First-principles data

A surface Ru atom (bonded to H and 9 Ru; level with the adsorbate-free surface's top heavy atom) beside intact adsorbed NEt3 on bare (0001)-oriented ruthenium surface (adsorbed at an areal density of 0.99/nm²) was studied in r²SCAN ΔSCF on r²SCAN+rVV10 geometries (remark: its lab check passed, but had no case like this), where its Ru 3d5/2 binding energy (referenced to the Fermi level, calibrated to one measured line) equals 279.66 eV, its binding energy offset of the ruthenium 3d5/2 photoemission peak from the substrate's own peak equals -0.34 eV, its Ru 3d5/2 BE shift from the substrate line (initial-state part only) equals -0.28 eV and its Ru 3d5/2 final-state shift vs. the substrate line equals -0.06 eV.